According to r2SCAN meta-GGA, CoMnCr₄Se₈ [F-43m, cubic] (remark: not the ground state) has a lowest zone-centre optic mode frequency (negative when imaginary) of 94.53 1/cm.
According to MACE-MPA-0 (machine-learned potential), Ru₂AlSi₂ [P-3m1, trigonal] (on the lattice of Co2AlSi2) has a lowest zone-centre optic mode frequency (negative when imaginary) of 178.7 1/cm.